monoclinic CoPd$_2$ (C2/m, no. 12), (001) slab, 11.9 Å film
functional: MEAM (force field)
surface energy σ: 1.67 J m⁻²

SrCuPtGe2 (I-4m2), (100) surface, 12.9 Å film
functional: HISS
remark: doubtful: it includes the strain energy of another functional's geometry
surface energy σ: 0.92 J m⁻²

monoclinic Ba$_2$SrAl$_2$As$_4$ (C2/m, no. 12), (010) slab, 8.3 Å film
functional: r2SCAN+D3(BJ)
remark: doubtful: it includes the strain energy of another functional's geometry
surface energy σ: 0.99 J m⁻²

orthorhombic Ti$_2$ZnGe$_3$ (Amm2, no. 38), (010) slab, 5.5 Å film
functional: PBEsol
remark: doubtful: the cells may differ in a second way, such as a distortion that only some of them made, so their differences needn't come from the stated change
surface energy σ: 2.04 J m⁻²

monoclinic BaPtAuBi$_2$ (P2$_1$/m, no. 11), (010) slab, 9.8 Å film
functional: r2SCAN
surface energy σ: 0.58 J m⁻²

hexagonal BaCu$_2$Al (P6$_3$/mmc, no. 194), (10$\bar{1}$0) slab, 11.1 Å film
functional: HSEsol
remark: doubtful: it includes the strain energy of another functional's geometry
surface energy σ: 1.06 J m⁻²

orthorhombic In$_3$Se$_2$ (Fdd2, no. 43), (100) slab, 6.1 Å film
functional: PBEsol
surface energy σ: 0.30 J m⁻²

tetragonal LaIrAl$_3$ (I4mm, no. 107), (100) slab, 6.4 Å film
functional: HSE06
remark: doubtful: it includes the strain energy of another functional's geometry
surface energy σ: 1.41 J m⁻²

hexagonal Au$_2$Cu (P$\bar{6}$2m, no. 189), (10$\bar{1}$0) slab, 13.0 Å film
functional: r2SCAN+D3(BJ)
surface energy σ: 1.54 J m⁻²

Ca3Zn2As4 (C2/m), (010) surface, 8.2 Å film
functional: PBEsol
surface energy σ: 0.90 J m⁻²

avogadrite (KBF$_4$), (001) slab, 10.5 Å film
functional: LDA
remark: doubtful: it includes the strain energy of another functional's geometry
surface energy σ: 0.23 J m⁻²

tetragonal Sc$_4$TiSb$_5$ (I4/mmm, no. 139), (001) slab, 14.4 Å film
functional: r2SCAN+D3(BJ)-ATM+SOC
remark: doubtful: it includes the strain energy of another functional's geometry
surface energy σ: 0.71 J m⁻²

hexagonal Sr$_3$RhN$_3$ (P6$_3$/m, no. 176), (0001) slab, 5.3 Å film
functional: r2SCAN
surface energy σ: 0.74 J m⁻²

monoclinic Hf$_2$Ni$_3$Cu$_4$ (C2/m, no. 12), (001) slab, 6.0 Å film
functional: r2SCAN+rVV10
surface energy σ: 2.12 J m⁻²

VS (Pnma), (010) surface, 6.3 Å film
functional: HSE06
remark: doubtful: it includes the strain energy of another functional's geometry
surface energy σ: 1.08 J m⁻²

Hf6PdGa2 (P-62m), (10-10) surface, 6.7 Å film
functional: PBEsol
surface energy σ: 2.11 J m⁻²

cubic CoAl (P2$_1$3, no. 198), (001) slab, 4.5 Å film
functional: r2SCAN
remark: doubtful: it includes the strain energy of another functional's geometry
surface energy σ: 2.15 J m⁻²

BaSrMgIn (F-43m), (110) surface, 5.8 Å film
functional: r2SCAN
surface energy σ: 0.46 J m⁻²

tetragonal Al$_3$AsSb$_2$ (I$\bar{4}$m2, no. 119), (100) slab, 10.6 Å film
functional: PBEsol+D3
remark: doubtful: it includes the strain energy of another functional's geometry
surface energy σ: 0.80 J m⁻²

trigonal MgCd$_2$Zn$_3$S$_6$ (P31m, no. 157), (10$\bar{1}$0) slab, 11.7 Å film
functional: PBEsol
surface energy σ: 0.38 J m⁻²

rhombohedral La$_2$CoCuO$_6$ (R$\bar{3}$, no. 148), (11$\bar{2}$0) slab, 8.2 Å film
functional: PBEsol
surface energy σ: 1.02 J m⁻²

orthorhombic CsLi$_2$Sb (Pmmn, no. 59), (100) slab, 14.3 Å film
functional: PET-MAD-S 1.6 (machine-learned potential)
surface energy σ: 0.52 J m⁻²

cubic DyHg (Pm$\bar{3}$m, no. 221), (110) slab, 5.2 Å film
functional: LDA (VWN)
remark: doubtful: it includes the strain energy of another functional's geometry
surface energy σ: 1.08 J m⁻²

CdInPSe (R3m), (11-20) surface, 4.2 Å film
functional: r2SCAN+D4
surface energy σ: 0.52 J m⁻²